DFT results

When Mg on Ta's site at the ⟨100⟩ edge dislocation in tantalum metal in Im-3m, cubic (Burgers vector ⟨100⟩, line along ⟨011⟩, glide plane (011), one defect per 9.3 Å of line) is calculated with PBEsol, the d_NN(Mg) in the bulk is 2.90 Å and the Löwdin partial charge of Mg in bulk material is 1.20 e.